H_i in a melt-quenched a-InGaZnO4 model, dT/dt = -3 K/ps during the quench, mean over sites by HSE06 (relaxed in HSE06) (remark: a learned potential made the glass; not checked against measurements; leaves out levels buried in the valence band, so may be too shallow; some of its traps are shallow in r2SCAN, and may ionise in a larger cell) → filled Kohn-Sham defect level relative to the conduction band minimum (charge -1, as a hydroxyl beside two trapped electrons) -1.02 eV